DD-RSH-CAM gives arsenic at an interstitial site in Si (remark: a lower state may be missing; this method missed its lab check) a transition level above valence band (+1/0) of 0.54 eV, a transition level below conduction band (+1/0) of 0.55 eV, a transition level above valence band (0/-1) of 0.88 eV and a transition level below conduction band (0/-1) of 0.21 eV.
LDA on PBEsol geometries predicts that site-exchange disorder in cubic RuSi (Pm-3m, No. 221) (degree of long-range order η = 0.75, 1 for perfect order, 0 for a random alloy) (remark: the lattice partly rebuilt itself on relaxing; a cell changed shape, which a film might not allow; not fully relaxed) has a density of states at the Fermi level of 0.34 states/(eV atom) and an energy above the perfect crystal of 0.234 eV/atom.
r²SCAN on HSE06 geometries predicts that the boron–nitrogen complex (B_Ga–Nᵢ) in GaN (charge +2, spin 1/2, about Cs symmetry, nucleus: Ga with 4 N at 1.93 to 1.95 Å, 4.98 Å from the atom with the most spin) has a quadrupole coupling eQVzz/h of ⁶⁹Ga of -4.60 MHz and a net spin on the atom (in its Voronoi cell) of 0.001 electrons.
r²SCAN gives the oxygen–oxygen complex (Oᵢ–Oᵢ) in α-quartz SiO₂ (net charge -2 e) (remark: such values missed their lab check) an initial-state O 1s binding-energy shift from the perfect crystal (one atom 3.5 Å from the defect's centre, the highest in value of 3 sorts there) of -1.60 eV and an initial-state O 1s binding-energy shift from the perfect crystal (one atom 4.7 Å from the defect's centre) of -2.74 eV.